Calculations on monoclinic La4N3H2F (P2/m) with PBEsol (remark: doubtful: the cell and its end members may not have kept one structure) yield an enthalpy of mixing ΔH_mix from the P2/m end members La4N3F3 and La4N3H3 of 0.629 meV atom⁻¹.